monoclinic H₂TeO₄ (metatelluric acid) in #14 | r²SCAN+rVV10 | B0: 69 GPa
orthorhombic Be₂CoW₂ in #71 | r²SCAN | B0: 268 GPa
Y3Mg2Cu3Tl in Amm2 | r²SCAN | B0: 69 GPa
cubic Ru₃Ta in #225 | r²SCAN | B0: 251 GPa